Crystal	System	Theory	Remark	Result
amorphous Si3N4 with 4.3 NH2 and 4.3 NH per nm²	reaction [C5H7O2]* + Ru(dmpd)2 → dmpd* + [C5H7O2]Ru(dmpd) (Ru(dmpd)2 = bis(2,4-dimethylpentadienyl)ruthenium) at a full inhibitor layer of acetylacetone (enol) (bound by Hacac + NH2* → C5H7O2* + NH3; 3.4 per nm²), 1.16 nm² cell, gas at 10 Pa	transition-state theory on ωB97M-V//r2SCAN+rVV10	not checked against measurements; from a constrained structure, not a true saddle; its edge-sharing tetrahedra may be unusually reactive; one patch of a glass that a learned potential made; the final products' energy is unknown; the slab has a lower form; with estimated vibrations	log10 of the net rate per site in s⁻¹, ignoring competing reactions (150 °C) -87.6; log10 of the net rate per site in s⁻¹, ignoring competing reactions (250 °C) -71.3; log10 of the net rate per site in s⁻¹, ignoring competing reactions (350 °C) -60.2
(110) face of bare tungsten	ordered monolayer of the thiol C11H22S (R-SH → RS* + ½ H2, R = undec-10-enyl), molecules packed at 4.72 per nm², 1 to a cell	rev-vdW-DF2	not checked against measurements	reaction energy per molecule (from the uncoated surface and the gas, negative if favourable) -3.24 eV; reaction energy per area (from the uncoated surface and the gas, negative if favourable) -15.3 eV/nm²; work function of the uncoated surface 5.07 eV
HfO2(-111) (monoclinic, chlorinated, terminal Cl 2.3/nm², bridging Cl 6.9/nm²)	bis(cyclopentadienyl)ruthenium adsorbed, slab cell with a surface area of 1.31 nm²	transition-state theory on r2SCAN+rVV10	not checked against measurements; includes the strain of a crowded layer	Arrhenius activation energy of molecular desorption (250 °C) 0.41 eV; log10 of the prefactor of molecular desorption in s⁻¹ (250 °C) 16.0; log10 of the rate constant of molecular desorption in s⁻¹ (150 °C) 11.1; log10 of the rate constant of molecular desorption in s⁻¹ (250 °C) 12.1; log10 of the rate constant of molecular desorption in s⁻¹ (350 °C) 12.7; log10 of the rate constant of molecular desorption in s⁻¹ (450 °C) 13.1
NH2/NH3-terminated AlN(0001), with NH2 on 3/4 and NH3 on 1/4 of the topmost Al atoms	RuO4 adsorbed, slab cell with a surface area of 1.00 nm²	transition-state theory on r2SCAN+rVV10	not checked against measurements; the polar slab has an unscreened field	Arrhenius activation energy of molecular desorption (250 °C) 0.39 eV; log10 of the prefactor of molecular desorption in s⁻¹ (250 °C) 15.1; log10 of the rate constant of molecular desorption in s⁻¹ (150 °C) 10.5; log10 of the rate constant of molecular desorption in s⁻¹ (250 °C) 11.4; log10 of the rate constant of molecular desorption in s⁻¹ (350 °C) 12.0; log10 of the rate constant of molecular desorption in s⁻¹ (450 °C) 12.4